Computed values

Q: What does DD-PBE0 on HSE06 geometries give for substitutional Cl on the O site adjacent to substitutional Ga on the Zr site (Cl$_{\mathrm{O}}$–Ga$_{\mathrm{Zr}}$) in baddeleyite (ZrO$_{2}$) (charge -1, spin 1/2, on the O site with 3 Zr at a mean 2.09 Å, about C1 symmetry, nucleus: Zr with 7 O at 2.05 to 2.30 Å, 3.29 Å from the atom with the most spin) (remark: hardly checked against measurements for such a metal; this charge is never the stable one; much of the isotropic part may be the PAW potential's error; the isotropic part is numerically unsure by about 3 MHz; the orbital term is left out, and may be large; the isotropic part lacks core polarization)?
A: The isotropic ⁹¹Zr hyperfine coupling a is 7.75 MHz.